Simulation summary

| crystal | case | method | remark | result |
|---|---|---|---|---|
| non-crystalline Ga-Zn oxide of metal composition Ga:Zn = 2:1 | O atom (bonded to 2 Ga and 1 Zn; 3.94 Å from the defect) at an O vacancy holding one H (charge -1; as H on metal; the missing O was bonded to 3 Ga; nearest metals Ga at 1.4 Å, Ga at 1.6 Å, Ga at 2.2 Å, Ga at 3.4 Å and Zn at 3.4 Å) | HSE06 on r2SCAN geometries | such values missed their lab check; a learned potential made the glass; metals trap two of the electrons, and in HSE06 such forms are almost never as stable as charge +1; the sign means little, as η is near 1 | ¹⁷O quadrupole coupling constant (C_Q) 4.17 MHz |
| reaction Ti(N(CH3)2)N* + H* → TiN* + HN(CH3)2* on N/Ti-terminated TiN(100) | - | optB88-vdW//rev-vdW-DF2 | this method puts whole depositions too far uphill | Δ<sub>r</sub>E for separately adsorbed species 0.74 eV |
| clean W(110) surface | MoOCl4 adsorbed on a full inhibitor layer of butanal (bound by butanal → C4H7O* + ½ H2; 4.0 per nm²), less one molecule per cell,, cell footprint 1.48 nm², gas pressure set to 10 Pa | transition-state theory on rev-vdW-DF2//r2SCAN+rVV10 | not checked against measurements; with estimated vibrations | log10 θ<sub>eq</sub> of the intact molecule at 400 °C, neglecting reactions 0.0 |
| stack of α-In2Se3 (fourfold side up), α-In2Se3 (fourfold side down) and α-In2Se3 (fourfold side down) (bottom to top) in AcBbA BaAcB AbBcA stacking | stacking sequence read from the bottom up, capital letters denote anions | rev-vdW-DF2 with spin-orbit coupling | not checked against measurements; rough, as the gap is nearly or fully closed | contribution of layer 2 from the bottom to the conduction band minimum 4 %; contribution of layer 3 from the bottom to the conduction band minimum 92 % |